We ran r²SCAN on a Ga atom (bonded to 6 O at 1.92 to 2.18 Å) in non-crystalline Ga₂O₃ (no defects, quench #8) (remark: such values missed their lab check; a learned potential made the glass) and found that its nuclear quadrupole coupling constant C_Q of ⁷¹Ga is 22.0 MHz and its asymmetry parameter η of the electric field gradient tensor is 0.36.